DFT results

vdW-DF-cx run on orthorhombic V₃B₄ (Immm, #71) finished: calculated band gap = 0.00 eV
MACE-MPA-0+D3(BJ) (machine-learned potential) run on monoclinic BaSrSc₂S₆ (Cm, #8) finished: bulk modulus = 44 GPa
r2SCAN+D3(BJ) run on tetragonal HfGeSe₄ (I4₁/a, #88), +2.4% uniaxial strain along [100], other dimensions held finished: calculated band gap = 0.00 eV
DFT (PBEsol) run on rhombohedral Cd₃Al₂Se₆ (R3, #146) finished: volume = 26.9 Å³ per atom
r2SCAN meta-GGA run on zinc-blende BeTe finished: volume = 22.6 Å³ per atom
PET-OMAD-S (machine-learned potential) run on tetragonal HfZrMo₂ (P4/mmm, #123) finished: shear modulus (Hill average) = 27.76 GPa, Young's modulus (Hill average) = 78.24 GPa, elastic constant C11 = 185.5 GPa, elastic constant C12 = 122.4 GPa, elastic constant C13 = 122.4 GPa, elastic constant C33 = 186.0 GPa
r2SCAN meta-GGA run on orthorhombic SrPtO₃ (Imma, #74), +1% biaxial strain in the (100) plane (remark: without LO-TO splitting) finished: highest zone-center phonon = 632 cm⁻¹
HSE06+D3(BJ) run on triclinic TiTeSe₂S₂ (P-1, #2) finished: calculated smallest direct gap = 0.459 eV
r2SCAN meta-GGA run on tetragonal Ru₂Co₃Ag (P4/mmm, #123) finished: formation energy = 0.31 eV per atom
HSE06 hybrid DFT run on NaLi2Fe3O6 (C2/m) (remark: doubtful: the cell and its end members may not have kept one structure) finished: energy of mixing from NaFeO2 and LiFeO2 in the R-3m structure = 20.21 meV/atom
HISS run on CrCuSi2Te6 (R3) finished: magnetic moment = 0.50 μB per atom
HSEsol run on VHg2 (I4/mmm) finished: magnetic moment = 0.00 μB per atom
r2SCAN meta-GGA run on tetragonal Rb₂CaCl₂Br₂ (I4/mmm, #139) finished: lowest optical phonon at the zone centre (negative if imaginary) = 39.67 cm⁻¹, mean electronic relative permittivity = 2.525, long-wavelength refractive index (mean over directions) = 1.589, birefringence (extraordinary less ordinary index) = 0.016
r2SCAN+D3(BJ) run on triclinic In₂Si₄O₁₁ (P-1, #2) (remark: doubtful) finished: hole mass (harmonic mean over directions) = 6.612 m_e
HSE06 hybrid DFT run on tetragonal CeFe₂Si₂ (I4/mmm, #139) finished: volume = 14.7 Å³ per atom
r2SCAN meta-GGA run on hexagonal In₃AlO₆ (P-6m2, #187) (remark: doubtful) finished: hole mass (harmonic mean over directions) = 4.950 m_e
HSE06 hybrid DFT run on chalcopyrite ZnGeSb2 (I-42d), -1.5% biaxial strain in the (001) plane finished: calculated band gap = 0.55 eV
r2SCAN+D3(BJ) run on tetragonal K₂InH₅ (P4/mmm, #123) (remark: without LO-TO splitting) finished: highest zone-center phonon = 1467 cm⁻¹
MACE-MPA-0 (machine-learned potential) run on Bi2S2Se (Immm) finished: volume = 31.0 Å³ per atom
DD-r2SCANH run on cubic Rb₂PtBr₆ (Fm-3m, #225), on the lattice of Rb2PtCl6 finished: calculated smallest direct gap = 2.647 eV
HSE06 hybrid DFT run on CsLiCdTeSe (C2221) finished: formation energy = -1.11 eV per atom
DFT (PBEsol) run on tetragonal Mg₂Mn₂Ti (I4/mmm, #139) (remark: doubtful; without LO-TO splitting) finished: highest zone-center phonon = 286 cm⁻¹
MACE-MPA-0 (machine-learned potential) run on Na2SrPbBr6 (R3) finished: formation energy = -1.70 eV per atom
vdW-DF3-opt2 run on cubic TiRuAl₂ (F-43m, #216), at 4 GPa finished: calculated band gap = 0.51 eV
DFT (PBEsol) run on rhombohedral Ta₂Co₃Cu (R-3m, #166) finished: volume = 12.4 Å³ per atom
DFT (PBEsol) run on cubic Sc₄Au₄SnGe₃ (P-43m, #215) finished: bulk modulus = 106 GPa
HSE12 run on CaMgGa3 (I-4m2), on the lattice of CaZnGa3 finished: lowest optical phonon at the zone centre (negative if imaginary) = 99.05 cm⁻¹
r2SCAN meta-GGA run on monoclinic Ti₄BC₃ (Cm, #8) finished: density = 5.052 g/cm³, mean distance to the nearest neighbour = 1.998 Å, lattice constant a = 6.199 Å, lattice constant b = 6.146 Å, lattice constant c = 4.388 Å, β of the conventional cell = 110.4 °
RPA@r2SCAN run on SrAlInSnO6 (R3) finished: formation energy = -2.49 eV per atom
r2SCAN+D3(BJ)-ATM run on monoclinic Mg₂BeSe₃ (Cc, #9) finished: hole mass (harmonic mean over directions) = 0.573 m_e
BEEF-vdW run on orthorhombic RbHS (Cmcm, #63), -1% biaxial strain in the (001) plane finished: energy relative to the unstrained cell = 0.512 meV/atom, mean in-plane stress, positive in tension = -0.223 GPa
evGW0@r2SCAN run on rhombohedral In₃GaSe₄ (R3m, #160), +1.5% biaxial strain in the (0001) plane finished: calculated smallest direct gap = 0.969 eV